DFT results

Zr5N6 [#194], (10-17) facet by DFT (r2SCAN) -> γ_surf 1.9 J/m2
ScAg3Hg2 [#189], (0001) facet by DFT (r2SCAN) -> γ_surf 0.8 J/m2
Zr3As [P42/n], (310) surface by DFT (r2SCAN) -> γ_surf 1.8 J/m2
ScNi3 [Pmc21], (111) surface by DFT (r2SCAN) -> γ_surf 2.1 J/m2
CoRh2S4 [#12], (22-1) facet, NM calculation by r2SCAN+rVV10 -> γ_surf 1.3 J/m2
Hf7B10N2 [P-6m2], (10-15) surface by DFT-PBEsol -> γ_surf 3.1 J/m2
SmAu2Si2 [#139], (103) facet by DFT (r2SCAN) -> γ_surf 0.9 J/m2
SrHf(AsO4)2 [#12], (001) facet by DFT (r2SCAN) -> γ_surf 0.7 J/m2